[optB88-vdW] PdIrHfSc [F4̄3m, no. 216]: electronic DOS in a window of about ±0.4 eV centered on the Fermi energy = 0.680 states/eV per atom
[hybrid DFT (HSE06)] La2ZnPtO6 [R-3], (11-20) surface, 11.4 Å film: EA = 4.19 eV
[DFT-PBEsol] InMg₂LiSe₄ [Ama2, no. 40]: average volume per atom = 26.0 Å³ per atom
[hybrid DFT (HSE06)] CoZrHfSi₂ [C2/m, no. 12], (010) facet, film thickness 5.8 Å: electronic DOS in a window of about ±0.2 eV centered on the Fermi energy = 0.554 states/eV per atom